r²SCAN gives AgMg2AlS4 in I-42m, No. 121 (evaluated at temperature T = 600 K) a frequency ω at which the normalized cumulative κL reaches 50% of 42 cm⁻¹ and a frequency ω at which the normalized cumulative κL reaches 90% of 174 cm⁻¹.
r²SCAN predicts that NaTlS2 in R-3m, No. 166 (evaluated at temperature T = 300 K) has a frequency ω at which the normalized cumulative κL reaches 50% of 53 cm⁻¹ and a frequency ω at which the normalized cumulative κL reaches 90% of 161 cm⁻¹.
r²SCAN predicts that RhPS in Pca21, No. 29 has a total (electronic + ionic) dielectric constant of 18.0.
HSE06 + spin-orbit coupling gives SrZnAsF in P4/nmm, No. 129 an intrinsic a-axis thermopower at 900 K of -246 μV/K and an undoped thermopower at 900 K with ∇T along c of -835 μV/K.